We ran RPBE on r2SCAN geometries on vacancy-assisted Zn migration in MoC in P-6m2 (replacing carbon, with a carbon-site vacancy as its partner) (remark: not checked against measurements) and found that its solute-vacancy binding energy (positive if they attract) is 0.34 eV.